Relaxed structures from a DFT study of the reaction O-Zr(C5H5)(NMe2)2* + H2O2 → O-Zr(C5H5)(NMe2)(OOH)* + HNMe2 (co-reactant's ligand exchange; following O-H* + ZrCp(NMe2)3 → O-Zr(C5H5)(NMe2)2* + HNMe2; the grafted Zr is bonded to one O of the surface) on α-cristobalite SiO2(101) with 4.9 single silanols per nm²

They can include metastable forms, forms that only their symmetry keeps from distorting, and reference structures, such as a clean host or a free molecule. Many lattices were held, and may come from another functional. Learned potentials proposed many of the starting structures, and made any amorphous part.

A slab (7 C, 27 H, 1 N, 66 O, 32 Si and 1 Zr atoms), relaxed in r2SCAN+rVV10 with the first 40 atoms held:
134
Lattice="12.8567 0 0 -2.0524 12.6918 0 0 0 27.5" pbc="T T F"
H 7.08 2.814 6
H 3.353 5.987 6
H -0.375 9.16 6
H 8.755 12.333 6
H 1.73 0.184 6.474
H 10.859 3.357 6.474
H 7.132 6.53 6.474
H 3.405 9.703 6.474
O 5.86 1.102 7.332
O 2.133 4.275 7.332
O 11.262 7.448 7.332
O 7.535 10.621 7.332
Si 6.589 2.542 7.355
Si 2.862 5.715 7.355
Si -0.866 8.888 7.355
Si 8.264 12.061 7.355
Si 2.254 0.294 7.843
O 9.266 0.518 7.774
Si 11.383 3.467 7.843
O 5.539 3.691 7.774
Si 7.656 6.64 7.843
O 1.812 6.864 7.774
Si 3.929 9.813 7.843
O 10.942 10.037 7.774
O 0 2.816 7.898
O 9.129 5.989 7.898
O 5.402 9.162 7.898
O 1.675 12.335 7.898
Si 5.232 0.017 8.345
O 2.383 1.84 8.29
Si 1.505 3.19 8.345
O 11.512 5.013 8.29
Si 10.634 6.363 8.345
O 7.785 8.186 8.29
Si 6.907 9.536 8.345
O 4.058 11.358 8.29
O 7.806 2.577 8.414
O 4.078 5.75 8.414
O 0.351 8.923 8.414
O 9.48 12.096 8.414
Si 9.107 1.721 8.85
O 10.409 2.676 8.867
Si 5.376 4.891 8.862
O 6.682 5.845 8.866
Si 1.649 8.064 8.856
O 2.956 9.017 8.867
Si 10.776 11.239 8.851
O -0.773 12.188 8.867
O 5.228 0.638 9.845
O 1.543 3.861 9.804
O 10.664 6.998 9.827
O 6.965 10.164 9.824
O 8.92 1.145 10.348
O 10.531 10.68 10.347
O 5.183 4.335 10.371
O 1.443 7.492 10.354
O 0.17 2.102 11.169
Si 0.896 3.553 11.24
O 9.224 5.309 11.232
O 5.526 8.448 11.207
Si 4.611 0.353 11.316
Si 10.009 6.727 11.271
Si 6.296 9.874 11.254
O 1.791 11.621 11.264
O -0.174 4.713 11.595
O 8.991 7.927 11.627
O 5.258 11.068 11.573
O 3.593 1.533 11.744
Si 9.427 1.342 11.873
Si 5.66 4.506 11.915
Si 1.923 7.669 11.892
Si 11.063 10.844 11.866
O -0.332 10.188 12
O 10.913 0.754 12.084
O 7.145 3.911 12.127
O 3.411 7.078 12.092
Si 12.463 1.113 12.332
O 9.517 2.9 12.285
O 2.069 3.606 12.34
O 5.767 6.065 12.341
O 2.013 9.214 12.339
O -1.652 12.397 12.301
O 5.812 0.355 12.41
Si 8.69 4.284 12.377
O 11.175 6.733 12.395
Si 4.95 7.456 12.363
O 7.442 9.91 12.395
Si 1.188 10.61 12.39
Si -0.377 5.837 12.744
Si 5.095 12.196 12.717
O 8.403 0.514 12.813
Si 3.339 2.719 12.823
O 0.902 6.826 12.832
Si 8.764 9.056 12.768
O 10.034 10.058 12.846
O 4.64 3.689 12.869
O -0.181 1.877 13.76
O 8.911 4.983 13.835
O 5.13 8.226 13.797
O 1.315 11.301 13.822
H 0.74 1.913 14.073
H 4.928 10.455 14.133
H -0.439 4.185 14.246
H 9.815 4.935 14.181
O -0.723 5.105 14.158
H 6.007 8.155 14.201
O 8.43 8.356 14.198
O 4.937 11.426 14.157
O 2.839 2.188 14.261
H -0.286 8.761 14.322
H 8.784 7.472 14.355
H 3.089 1.43 14.839
C -0.2 9.11 15.343
H 3.908 11.895 15.316
H 10.941 10.515 15.508
H 0.649 0.196 15.67
Zr 1.222 11.192 15.829
C -1.056 10.046 15.968
H 1.605 8.038 16.091
O 3.272 12.089 16.061
H 1.052 1.81 16.276
C 0.79 8.725 16.274
N 2.604 0.389 16.453
C 1.191 0.733 16.453
O 3.024 10.731 16.584
H 3.219 2.259 17.23
C -0.6 10.236 17.297
H 0.711 0.506 17.418
H 4.355 0.927 17.507
C 3.297 1.186 17.461
C 0.541 9.42 17.485
H -1.046 10.886 18.036
H 1.141 9.361 18.384
H 2.857 1.036 18.459

A slab (7 C, 27 H, 1 N, 66 O, 32 Si and 1 Zr atoms), relaxed in r2SCAN+rVV10 with the first 40 atoms held:
134
Lattice="12.8567 0 0 -2.0524 12.6918 0 0 0 27.5" pbc="T T F"
H 7.08 2.814 6
H 3.353 5.987 6
H -0.375 9.16 6
H 8.755 12.333 6
H 1.73 0.184 6.474
H 10.859 3.357 6.474
H 7.132 6.53 6.474
H 3.405 9.703 6.474
O 5.86 1.102 7.332
O 2.133 4.275 7.332
O 11.262 7.448 7.332
O 7.535 10.621 7.332
Si 6.589 2.542 7.355
Si 2.862 5.715 7.355
Si -0.866 8.888 7.355
Si 8.264 12.061 7.355
Si 2.254 0.294 7.843
O 9.266 0.518 7.774
Si 11.383 3.467 7.843
O 5.539 3.691 7.774
Si 7.656 6.64 7.843
O 1.812 6.864 7.774
Si 3.929 9.813 7.843
O 10.942 10.037 7.774
O 0 2.816 7.898
O 9.129 5.989 7.898
O 5.402 9.162 7.898
O 1.675 12.335 7.898
Si 5.232 0.017 8.345
O 2.383 1.84 8.29
Si 1.505 3.19 8.345
O 11.512 5.013 8.29
Si 10.634 6.363 8.345
O 7.785 8.186 8.29
Si 6.907 9.536 8.345
O 4.058 11.358 8.29
O 7.806 2.577 8.414
O 4.078 5.75 8.414
O 0.351 8.923 8.414
O 9.48 12.096 8.414
Si 10.775 11.237 8.849
Si 9.11 1.72 8.853
O 10.409 2.678 8.866
Si 5.378 4.893 8.855
O 6.681 5.849 8.865
Si 1.65 8.064 8.851
O 2.954 9.019 8.867
O -0.774 12.188 8.868
O 5.233 0.646 9.835
O 1.536 3.835 9.821
O 10.678 7.012 9.819
O 6.92 10.178 9.829
O 1.457 7.457 10.336
O 10.517 10.656 10.333
O 8.95 1.147 10.356
O 5.198 4.327 10.359
O 0.158 2.112 11.235
O 9.238 5.315 11.202
O 5.497 8.495 11.246
Si 4.601 0.397 11.303
Si 0.893 3.557 11.269
Si 10.012 6.737 11.254
Si 6.286 9.909 11.283
O 1.783 11.668 11.295
O -0.161 4.734 11.616
O 8.976 7.925 11.599
O 3.594 1.602 11.683
O 5.265 11.101 11.675
Si 11.079 10.809 11.842
Si 9.456 1.36 11.883
Si 5.695 4.526 11.89
Si 1.943 7.665 11.865
O -0.314 10.15 11.935
O 10.927 0.75 12.135
O 7.172 3.916 12.114
O 3.42 7.052 12.101
O 2.065 9.223 12.244
O 9.559 2.924 12.271
O 5.812 6.09 12.287
O -1.632 12.364 12.261
O 5.808 0.447 12.388
Si 12.489 1.077 12.375
O 2.059 3.617 12.384
Si 8.717 4.297 12.357
O 11.169 6.752 12.386
Si 4.954 7.455 12.371
O 7.461 9.923 12.395
Si 1.192 10.587 12.365
Si -0.374 5.877 12.744
O 8.405 0.575 12.83
Si 3.371 2.763 12.797
O 0.905 6.865 12.822
Si 8.772 9.044 12.753
O 10.059 10.025 12.834
Si 5.076 12.286 12.756
O 4.662 3.738 12.852
O -0.11 1.757 13.835
O 8.936 5.016 13.808
O 5.122 8.157 13.839
O 1.274 11.18 13.833
H 0.798 1.69 14.173
O 2.979 2.158 14.249
H 9.836 4.957 14.162
O -0.736 5.191 14.177
H 6.015 8.13 14.209
O 8.444 8.318 14.174
H 8.728 7.4 14.268
O 4.804 11.677 14.254
H -0.3 4.359 14.396
H 4.849 10.719 14.364
H 3.58 1.581 14.742
H 2.585 8.384 14.89
H -0.107 8.463 14.947
H 3.507 12.599 15.077
H -1.619 10.99 15.157
H 10.541 12.576 15.502
O 4.79 0.251 15.594
C 1.974 8.705 15.723
C 0.553 8.75 15.756
Zr 1.278 11.168 15.852
C -1.701 11.769 15.924
N -0.391 12.251 16.32
H 10.602 11.34 16.776
O 2.821 12.078 16.792
H 1.048 1.475 16.958
C 0.16 9.229 17.026
C 2.45 9.165 16.967
C 1.586 0.592 17.334
H 3.488 9.275 17.251
H -0.857 9.38 17.361
H 2.588 0.914 17.633
C 1.333 9.507 17.769
H 1.055 0.246 18.236
H 1.371 9.907 18.774

A slab (7 C, 27 H, 1 N, 66 O, 32 Si and 1 Zr atoms), relaxed in r2SCAN+rVV10 with the first 40 atoms held:
134
Lattice="12.8567 0 0 -2.0524 12.6918 0 0 0 27.5" pbc="T T F"
H 7.08 2.814 6
H 3.353 5.987 6
H -0.375 9.16 6
H 8.755 12.333 6
H 1.73 0.184 6.474
H 10.859 3.357 6.474
H 7.132 6.53 6.474
H 3.405 9.703 6.474
O 5.86 1.102 7.332
O 2.133 4.275 7.332
O 11.262 7.448 7.332
O 7.535 10.621 7.332
Si 6.589 2.542 7.355
Si 2.862 5.715 7.355
Si -0.866 8.888 7.355
Si 8.264 12.061 7.355
Si 2.254 0.294 7.843
O 9.266 0.518 7.774
Si 11.383 3.467 7.843
O 5.539 3.691 7.774
Si 7.656 6.64 7.843
O 1.812 6.864 7.774
Si 3.929 9.813 7.843
O 10.942 10.037 7.774
O 0 2.816 7.898
O 9.129 5.989 7.898
O 5.402 9.162 7.898
O 1.675 12.335 7.898
Si 5.232 0.017 8.345
O 2.383 1.84 8.29
Si 1.505 3.19 8.345
O 11.512 5.013 8.29
Si 10.634 6.363 8.345
O 7.785 8.186 8.29
Si 6.907 9.536 8.345
O 4.058 11.358 8.29
O 7.806 2.577 8.414
O 4.078 5.75 8.414
O 0.351 8.923 8.414
O 9.48 12.096 8.414
Si 10.775 11.237 8.85
Si 9.11 1.72 8.852
O 10.409 2.678 8.866
Si 5.378 4.893 8.855
O 6.681 5.849 8.865
Si 1.65 8.064 8.851
O 2.954 9.019 8.867
O -0.774 12.188 8.868
O 5.234 0.647 9.835
O 1.538 3.835 9.821
O 10.679 7.011 9.819
O 6.919 10.176 9.829
O 1.456 7.459 10.337
O 10.517 10.659 10.334
O 8.95 1.147 10.356
O 5.197 4.326 10.359
O 0.164 2.104 11.228
O 9.242 5.312 11.202
Si 4.605 0.392 11.302
Si 0.895 3.551 11.267
Si 10.016 6.733 11.256
O 5.504 8.491 11.251
Si 6.29 9.906 11.286
O 1.794 11.658 11.29
O -0.162 4.723 11.617
O 8.981 7.921 11.603
O 3.593 1.592 11.686
O 5.269 11.096 11.682
Si 11.082 10.808 11.843
Si 9.459 1.357 11.882
Si 5.697 4.521 11.889
Si 1.945 7.66 11.867
O -0.31 10.15 11.931
O 10.93 0.747 12.129
O 7.175 3.911 12.109
O 3.423 7.048 12.097
O 9.562 2.92 12.272
O 5.814 6.084 12.289
O 2.063 9.216 12.257
O -1.629 12.361 12.268
O 5.813 0.447 12.386
Si 12.491 1.074 12.372
O 2.062 3.612 12.382
Si 8.719 4.293 12.356
O 11.174 6.745 12.387
Si 4.957 7.449 12.373
O 7.469 9.922 12.395
Si 1.196 10.585 12.364
Si -0.371 5.867 12.746
O 8.41 0.572 12.83
Si 3.373 2.757 12.796
O 4.666 3.73 12.849
O 0.91 6.853 12.821
Si 8.778 9.042 12.755
O 10.067 10.019 12.837
Si 5.079 12.285 12.759
O -0.109 1.764 13.828
O 8.935 5.011 13.808
O 5.119 8.147 13.843
O 1.277 11.194 13.825
H 0.795 1.684 14.174
H 9.835 4.952 14.164
O -0.732 5.179 14.178
H 6.012 8.122 14.214
O 8.448 8.318 14.177
O 2.981 2.158 14.251
H 8.731 7.399 14.271
O 4.802 11.683 14.258
H -0.307 4.339 14.386
H 4.862 10.728 14.379
H 3.579 1.577 14.742
H 2.572 8.408 14.933
H -0.119 8.487 14.851
H 3.496 12.594 15.082
H -1.734 11.063 15.202
O 4.788 0.242 15.614
H 10.501 12.676 15.562
C 1.918 8.721 15.737
C 0.498 8.765 15.697
Zr 1.245 11.178 15.844
C -1.755 11.85 15.964
N -0.413 12.288 16.299
H 10.572 11.452 16.845
O 2.819 12.032 16.785
H 1.117 1.554 16.891
C 0.039 9.237 16.946
C 2.329 9.17 17.01
H -0.994 9.384 17.23
C 1.638 0.665 17.278
H 3.35 9.278 17.348
H 2.66 0.962 17.533
C 1.171 9.506 17.754
H 1.128 0.369 18.21
H 1.155 9.898 18.762

A slab (7 C, 27 H, 1 N, 66 O, 32 Si and 1 Zr atoms), relaxed in r2SCAN+rVV10 with the first 40 atoms held:
134
Lattice="12.8567 0 0 -2.0524 12.6918 0 0 0 27.5" pbc="T T F"
H 7.08 2.814 6
H 3.353 5.987 6
H -0.375 9.16 6
H 8.755 12.333 6
H 1.73 0.184 6.474
H 10.859 3.357 6.474
H 7.132 6.53 6.474
H 3.405 9.703 6.474
O 5.86 1.102 7.332
O 2.133 4.275 7.332
O 11.262 7.448 7.332
O 7.535 10.621 7.332
Si 6.589 2.542 7.355
Si 2.862 5.715 7.355
Si -0.866 8.888 7.355
Si 8.264 12.061 7.355
Si 2.254 0.294 7.843
O 9.266 0.518 7.774
Si 11.383 3.467 7.843
O 5.539 3.691 7.774
Si 7.656 6.64 7.843
O 1.812 6.864 7.774
Si 3.929 9.813 7.843
O 10.942 10.037 7.774
O 0 2.816 7.898
O 9.129 5.989 7.898
O 5.402 9.162 7.898
O 1.675 12.335 7.898
Si 5.232 0.017 8.345
O 2.383 1.84 8.29
Si 1.505 3.19 8.345
O 11.512 5.013 8.29
Si 10.634 6.363 8.345
O 7.785 8.186 8.29
Si 6.907 9.536 8.345
O 4.058 11.358 8.29
O 7.806 2.577 8.414
O 4.078 5.75 8.414
O 0.351 8.923 8.414
O 9.48 12.096 8.414
Si 9.104 1.72 8.848
Si 5.382 4.896 8.848
O 10.41 2.672 8.867
O 6.683 5.851 8.866
Si 1.649 8.065 8.855
O 2.954 9.018 8.867
Si 10.776 11.238 8.857
O -0.774 12.191 8.868
O 5.245 0.62 9.847
O 1.533 3.795 9.844
O 10.685 7.018 9.815
O 6.935 10.186 9.818
O 8.879 1.153 10.34
O 1.45 7.477 10.348
O 5.212 4.331 10.352
O 10.545 10.68 10.354
O 9.282 5.292 11.192
Si 10.022 6.732 11.249
O 5.46 8.522 11.209
Si 4.618 0.376 11.317
O 0.117 2.111 11.298
Si 0.893 3.53 11.298
Si 6.261 9.931 11.256
O 1.751 11.674 11.32
O -0.131 4.733 11.641
O 8.96 7.897 11.589
O 5.256 11.141 11.605
O 3.629 1.617 11.658
Si 9.413 1.335 11.855
Si 5.732 4.566 11.868
Si 1.941 7.68 11.879
Si 11.06 10.81 11.887
O 10.871 0.665 12.002
O -0.328 10.169 12.017
O 7.197 3.94 12.11
O 3.418 7.055 12.091
O 5.835 6.131 12.25
O 9.573 2.894 12.257
Si 8.753 4.28 12.349
Si 4.949 7.481 12.346
O 2.055 9.233 12.282
O 5.79 0.399 12.433
Si 12.391 1.052 12.383
O 2.062 3.557 12.422
O 11.181 6.756 12.378
O 7.427 9.912 12.375
Si 1.189 10.604 12.417
O -1.684 12.36 12.355
Si 8.727 9.024 12.73
O 8.374 0.592 12.837
Si 3.435 2.781 12.758
O 4.688 3.793 12.834
Si -0.365 5.885 12.756
O 0.913 6.872 12.841
O 10.012 10 12.826
Si 5.081 12.25 12.779
O 12.52 1.783 13.832
O 8.976 4.995 13.8
O 5.11 8.181 13.812
O 1.318 11.207 13.882
H 9.884 4.967 14.14
O 8.36 8.288 14.139
O -0.732 5.195 14.188
H 8.647 7.371 14.241
H 6.013 8.225 14.16
H 4.725 10.609 14.237
O 4.986 11.537 14.229
O 3.24 2.141 14.257
H -0.351 4.325 14.362
H -0.054 1.251 14.591
H 10.931 8.434 14.697
H 2.12 1.017 14.799
H 4.025 2.056 14.808
H -0.188 8.315 14.963
O 1.56 0.389 15.329
C -1.126 8.654 15.415
H 3.188 9.236 15.371
H 9.713 10.458 15.497
N -1.077 10.07 15.713
Zr 0.655 11.144 15.796
C 2.723 9.714 16.224
C 10.52 10.566 16.235
H 11.547 8.045 16.317
H 3.747 11.69 16.325
H 10.6 11.625 16.499
O 2.378 0.299 16.561
C 3.018 11.004 16.733
H 1.25 8.179 16.883
C 1.696 9.154 17.017
H 10.213 10.018 17.141
C 2.167 11.237 17.839
C 1.346 10.097 18.012
H 2.133 12.139 18.436
H 0.575 9.973 18.761

A slab (7 C, 27 H, 1 N, 66 O, 32 Si and 1 Zr atoms), relaxed in r2SCAN+rVV10 with the first 40 atoms held:
134
Lattice="12.8567 0 0 -2.0524 12.6918 0 0 0 27.5" pbc="T T F"
H 7.08 2.814 6
H 3.353 5.987 6
H -0.375 9.16 6
H 8.755 12.333 6
H 1.73 0.184 6.474
H 10.859 3.357 6.474
H 7.132 6.53 6.474
H 3.405 9.703 6.474
O 5.86 1.102 7.332
O 2.133 4.275 7.332
O 11.262 7.448 7.332
O 7.535 10.621 7.332
Si 6.589 2.542 7.355
Si 2.862 5.715 7.355
Si -0.866 8.888 7.355
Si 8.264 12.061 7.355
Si 2.254 0.294 7.843
O 9.266 0.518 7.774
Si 11.383 3.467 7.843
O 5.539 3.691 7.774
Si 7.656 6.64 7.843
O 1.812 6.864 7.774
Si 3.929 9.813 7.843
O 10.942 10.037 7.774
O 0 2.816 7.898
O 9.129 5.989 7.898
O 5.402 9.162 7.898
O 1.675 12.335 7.898
Si 5.232 0.017 8.345
O 2.383 1.84 8.29
Si 1.505 3.19 8.345
O 11.512 5.013 8.29
Si 10.634 6.363 8.345
O 7.785 8.186 8.29
Si 6.907 9.536 8.345
O 4.058 11.358 8.29
O 7.806 2.577 8.414
O 4.078 5.75 8.414
O 0.351 8.923 8.414
O 9.48 12.096 8.414
Si 9.11 1.722 8.85
Si 10.772 11.238 8.846
O 10.409 2.681 8.864
Si 5.377 4.889 8.854
O 6.679 5.847 8.867
Si 1.652 8.065 8.856
O 2.956 9.019 8.867
O -0.774 12.184 8.87
O 5.27 0.651 9.835
O 1.535 3.834 9.821
O 10.682 7.01 9.821
O 6.907 10.162 9.833
O 8.958 1.147 10.349
O 5.181 4.297 10.347
O 10.481 10.66 10.326
O 1.474 7.489 10.36
O 0.147 2.112 11.239
O 9.211 5.329 11.193
O 1.788 11.627 11.165
Si 4.621 0.353 11.285
Si 0.898 3.549 11.269
Si 10.005 6.738 11.252
O 5.508 8.502 11.314
Si 6.283 9.93 11.3
O -0.144 4.734 11.625
O 8.981 7.936 11.594
O 3.588 1.54 11.667
O 5.276 11.128 11.672
Si 11.051 10.815 11.828
Si 9.442 1.373 11.879
Si 5.676 4.48 11.88
Si 1.931 7.692 11.903
O -0.338 10.153 11.88
O 10.909 0.754 12.149
O 7.163 3.893 12.096
O 9.571 2.943 12.247
O 3.406 7.09 12.172
Si 8.701 4.296 12.341
O 5.773 6.047 12.262
O 2.021 9.248 12.315
Si 1.161 10.624 12.277
O -1.652 12.364 12.256
O 5.758 0.341 12.436
Si 12.469 1.079 12.379
O 2.074 3.585 12.374
O 11.157 6.734 12.391
Si 4.961 7.431 12.401
O 7.48 9.948 12.388
Si 8.768 9.051 12.75
O 8.366 0.635 12.813
Si 3.366 2.693 12.783
O 4.66 3.669 12.845
Si -0.379 5.872 12.753
O 0.884 6.881 12.842
O 10.069 10.015 12.845
Si 5.09 12.269 12.82
O 1.201 11.372 13.69
O -0.118 1.749 13.843
O 8.902 5.013 13.797
O 5.189 8.04 13.906
H 0.816 1.784 14.112
O 2.935 2.084 14.223
H 9.797 4.954 14.161
O -0.719 5.17 14.185
H 6.113 8.207 14.155
O 8.41 8.313 14.159
H -0.367 4.283 14.331
H 8.697 7.396 14.258
O 5.075 11.68 14.312
H -0.938 9.271 14.504
H 4.442 11.016 14.648
H 3.358 1.328 14.678
H 4.197 8.552 15.304
C -0.507 9.458 15.479
O 3.245 10.146 15.611
Zr 1.465 11.016 15.629
H 1.047 7.873 15.664
H 5.783 0.154 16.032
C 0.522 8.714 16.096
O 3.731 8.888 16.101
H 5.137 1.787 16.223
H -1.631 11.261 16.161
N 3.693 0.243 16.408
C -0.868 10.517 16.354
C 5.054 0.752 16.588
H 2.785 2.088 16.897
H 1.721 0.679 17.015
C 2.744 1.027 17.182
C 0.796 9.304 17.355
C -0.069 10.41 17.522
H 5.348 0.75 17.648
H 1.563 8.978 18.045
H 2.958 0.968 18.26
H -0.103 11.072 18.377
